We ran HSE06-D3(BJ)//r²SCAN+rVV10 on the reaction O-Zr(NMe2)3* + NH3 → O-Zr(NH2)(NMe2)2* + HNMe2 (co-reactant's ligand exchange; following O-H* + Zr(NMe2)4 → O-Zr(NMe2)3* + HNMe2; the grafted Zr is bonded to one O and one OH of the surface) on α-cristobalite SiO₂(101) surface with a single-silanol density of 4.9 nm⁻² (1.63 nm² cell) (remark: r2SCAN+rVV10 missed its lab check on barriers; a barrierless path may exist; a lower path may exist) and found that its activation energy with respect to the adsorbed reactant is 1.15 eV and its relative energy of the transition state (zero = separated reactants) is 0.51 eV. We ran rev-vdW-DF2//r²SCAN+rVV10 on the etch step (*Si)GeHF2 + H2O(g) → *SiH + GeHF2(OH)(g) (H2O breaking the last Ge-Si back bond) on (111) surface of silicon with one H atop every top-layer Si atom (1.15 nm² cell) (remark: r2SCAN+rVV10 missed its lab check on barriers) and found that its reaction barrier with respect to the adsorbed reactant is 1.85 eV, its apparent activation barrier relative to the separated reactants is 1.63 eV, its energy barrier of the back reaction from the adsorbed products is 1.60 eV and its overall barrier height with desorption, max(Ej − Ei) for state j after state i is 1.85 eV.